Computed values

DFT-PBEsol run on orthorhombic ZrAl (space group Cmcm), V_Al–N_i, in a hole beside the vacant site (remark: not checked against measurements) finished: formation energy relative to that of off-center N on Al's site = -0.06 eV, E_f − E_f,min for N sites, Zr-rich limit bounded by zero native defect formation energy = 1.14 eV, E_f − E_f,min for N sites, Al-rich limit bounded by zero native defect formation energy = 2.28 eV, ΔE_f relative to the most stable N site (midpoint chemical potentials) = 1.71 eV